Simulation summary

* a single Mo adatom on Rh(100): r2SCAN+rVV10 (remark: the program warned about an electronic state) distance to the nearest Rh atom (at the easiest hop's saddle) 2.20 Å, height above the clean surface's outermost atom (at the easiest hop's saddle) 1.66 Å, Bader charge (at the easiest hop's saddle) 0.70 e, magnitude of its Hirshfeld spin moment (at the easiest hop's saddle) 1.21 μB